First-principles data

Calculations on GeSi5N8 in Pm (-1.2% biaxial strain in the (010) plane) with PBEsol yield a CBM effective mass of 0.49 m_0.
Calculations on inverse trirutile Mn<sub>2</sub>TeO<sub>6</sub> in P4<sub>2</sub>/mnm (-3% uniaxial strain along [110], other dimensions held) with PBEsol yield a ⟨d<sub>NN</sub>⟩ of 1.911 Å, a smallest first-neighbour distance of manganese of 1.883 Å and a longest Mn bond length in the first coordination shell of 1.951 Å.
With SevenNet-0 (machine-learned potential), we obtain for TeMoO6 in P4/mmm a volume of 14 Å3/atom.
Calculations on GaInPSb in P3m1 (-1.6% biaxial strain in the (0001) plane) with PET-OMAD-S (machine-learned potential) yield a volume of 26 Å3/atom.
With HSE06@PBE, we obtain for a two-dimensional crystal of WHg<sub>2</sub>O<sub>4</sub> an ionization potential (IP) of 7.2 eV.
Calculations on GaInSbAs in I2<sub>1</sub>2<sub>1</sub>2<sub>1</sub> with PBE yield a formation energy per atom of -0.2 eV/atom.
Calculations on SiSn in P3m1 (-1.5% biaxial strain in the (0001) plane) with PBE (remark: doubtful: the gap is so narrow that the bands may be inverted) yield a CBM effective mass of 0.16 m_0.
With PET-OMat-S (machine-learned potential), we obtain for cobalt blue (Al<sub>2</sub>CoO<sub>4</sub>) (+1.2% biaxial strain in the (001) plane) a strain energy per atom of 2.008 meV atom⁻¹ and an average in-plane normal stress (+ tensile, − compressive) of 2.697 GPa.
Calculations on Zr<sub>2</sub>SrBaO<sub>6</sub> in P4/mmm (-0.8% uniaxial strain along [100]) with PBEsol yield a calculated smallest valence-to-conduction band gap at the same k-point of 3.433 eV.
Calculations on Zr<sub>2</sub>SnBaO<sub>6</sub> in P4/mmm with PBEsol yield a calculated band gap of 3.1 eV.
With PBEsol, we obtain for Y<sub>2</sub>GeSiO<sub>7</sub> in C2/m (-1% uniaxial strain along [100]) (remark: doubtful) a direction-averaged hole mass m<sub>h</sub> (harmonic mean) of 2.946 m_0.
With PET-OMAD-S (machine-learned potential), we obtain for In2GaAlAs4 in Pmm2 (remark: without LO-TO splitting) a maximum zone-center phonon frequency (no LO-TO splitting) of 333 cm-1.